AgCrTiS4 in P21/m by DFT-r2SCAN => volume 18.8 Å³/atom
Sr2MnPaS6 in P21/c by DFT-HSE06 => calculated least direct gap 0.79 eV